## SrTiN2, (100)-oriented slab, ≈10-Å-thick layer
r²SCAN results
electron affinity: 1.92 eV

## GaAlN2 (Cm), (010) surface, 7.9 Å film
r²SCAN results
electron affinity: 3.27 eV

## TiMn2O6 (P-31m), (10-10) facet, 12.4 Å thin film
r²SCAN results
remark: not the ground state
electron affinity: 5.41 eV

## EuTiO3Cl, (100) film, about 9 Å thick
HSE results
remark: doubtful
electron affinity: 4.18 eV

## Zn2STe (R3m), (11-20) facet, 8.1 Å thin film
WC results
electron affinity: 3.55 eV

## Ga2AlSb3 (Cmc21), (100) facet, 19.4 Å thin film
HSE results
electron affinity: 3.63 eV

## LaSe2 (P21/c), (001) surface, 4.2 Å film
HSE results
electron affinity: 3.39 eV

## RbMnVCl6 (P312), (11-20) surface, 6.3 Å film
GGA-PBEsol results
electron affinity: 4.97 eV

## Mg2Zn3SSe4 (Imm2), (010) facet, 8.1 Å thin film
GAM results
electron affinity: 3.60 eV

## Li4IrO4 (I4/m), (110) facet, 10.1 Å thin film
HSE results
remark: not the ground state
electron affinity: 2.92 eV

## MgAs2O6 (P-31m), (11-20) facet, 4.8 Å thin film
LDA results
electron affinity: 5.83 eV

## Hg2SSe (I-42d), (110) facet, 10.6 Å thin film
GGA-PBEsol results
electron affinity: 4.96 eV

## W3S4Te2 (Cm), 2D sheet, 1 ML
HLE16 results
remark: doubtful
electron affinity: 4.37 eV

## VPt3S2Se6 (Pm), sheet, 2 layers
HSE06+D3(BJ) results
remark: doubtful
electron affinity: 5.08 eV

## GaBP2 (P3m1), (11-20) facet, 8.7 Å thin film
LDA results
electron affinity: 4.59 eV

## YSI (Pmmn), 2D sheet, 1 ML
r2SCAN+D3(BJ)-ATM+SOC results
electron affinity: 3.66 eV

## rubidium hexaiodopalladate(IV) (Rb2PdI6) (I4/m), (101) facet, 6.3 Å thin film
r²SCAN results
electron affinity: 5.18 eV

## Mg2CdO3 (Cc), (010) facet, 10.1 Å thin film
GGA-PBEsol results
electron affinity: 3.86 eV

## monoclinic lanthanum orthotantalate, (001) facet, 11.5 Å thin film
GGA-PBEsol results
electron affinity: 1.85 eV

## FrZnBi, (11-20)-oriented slab, ~9 Å thick, outermost Bi replaced by Sb
HSE results
electron affinity: 2.42 eV

## Rb2VCl3F (Immm), (100) facet, 10.5 Å thin film
HISS results
remark: not the ground state
electron affinity: 1.18 eV

## Hf3PtS8, Va(S) (q = 0) center (site 4 of 4) in a sheet, 36-atom simulation cell
HISS results
remark: doubtful
electron affinity: 4.77 eV

## Rb2MnHgCl6 (Fm-3m), (100) surface, 14.4 Å film
GGA-PBEsol results
remark: not the ground state
electron affinity: 5.17 eV

## LiVTiSe4 (Cm), (010) facet, 6.9 Å thin film
GGA-PBEsol results
electron affinity: 5.06 eV